Crystal	System	Theory	Remark	Solute binding energy at the most stable site relative to a substitutional site in bulk NiAl, negative if bound [eV]
Mn→Ni substitution (Mn in place of Ni) at the Σ3 (112)[1-10] symmetric tilt GB in CsCl-structure NiAl	area per solute atom of 0.80 nm²	DFT-PBEsol	not checked against measurements	-0.23